Simulation summary

Calculations on Ba3Sc2S6 (I4/mmm) with r2SCAN yield a crystal density of 3.77 g cm⁻³, a ΔE vs. competing phases of 43 meV atom⁻¹ and a crystal binding energy relative to isolated atoms of 5.24 eV per atom.

Calculations on Sr2O(CN2) (R-3m) with HSE06 yield a calculated electronic band gap of 4.91 eV.